{"compound": "insertion reaction SiCl(CH3)3 + SiCl2 → CH3Si(CH3)2SiCl3 in the gas phase", "method": "ωB97M-V//ωB97X-D3(BJ)", "ΔrH(298 K) [kJ/mol]": -119.7, "Gibbs free energy change for the reaction at 100 °C and 1 bar [kJ/mol]": -55.0, "Gibbs free energy change for the reaction at 200 °C and 1 bar [kJ/mol]": -36.6, "Gibbs free energy change for the reaction at 300 °C and 1 bar [kJ/mol]": -18.3, "Gibbs free energy change for the reaction at 400 °C and 1 bar [kJ/mol]": 0.1}